Computed values

## V3Mn2Co [P-3m1]
r²SCAN results
net magnetization: 0.33 μ_B/atom

## TlAlSe2 [C2/c, monoclinic]
r2SCAN+rVV10 results
mean atomic volume: 27.7 Å3/atom

## MgOsH8 [I-4, tetragonal]
r²SCAN results
calculated density: 4.72 g/cm3
E_compound − E_competing phases: 125 meV per atom
cohesive energy (E_coh): 2.91 eV/atom

## TiFePd6 [P6_3/mmc, hexagonal]
r²SCAN results
bulk modulus: 191 GPa

## Sc4MoB4O3 [P-3m1, trigonal]
r²SCAN results
bulk modulus: 213 GPa

## Mn6CrO7 [C2/m]
r2SCAN+U results
maximum local magnetic moment: 4.22 Bohr magnetons
magnetization: 0.00 T
energetic preference for ferromagnetism over the lowest-lying alternative ordering: -78 meV per magnetic atom

## CsCuFe2Se3S [Pc]
r²SCAN results
calculated density: 4.13 g/cm3
E_compound − E_competing phases: 30 meV per atom
cohesive energy (E_coh): 3.75 eV/atom

## ZnSb2O6 [P4_2/mnm, tetragonal]
derived from the RPA on the volume (on r2SCAN's orbitals) results
density calculated in the random-phase approximation: 6.62 g/cm3
measured: density = 6.64 g/cm³ (ordonezite)

## Cu9Co8Se16 [I-42m, tetragonal]
GGA-PBEsol results
maximum local magnetic moment: 1.22 Bohr magnetons
magnetization: 0.00 T
abs((N_↑ − N_↓)/(N_↑ + N_↓)) at EF: 0.00 %

## Mn4Fe6O15 [C2/c]
r2SCAN+U results
bulk modulus: 200 GPa

## Na4MoSe5 [P1]
r²SCAN results
mean atomic volume: 26.2 Å3/atom

## InMoO3 [P-1, triclinic]
r2SCAN+U results
maximum local magnetic moment: 1.69 Bohr magnetons
magnetization: 0.00 T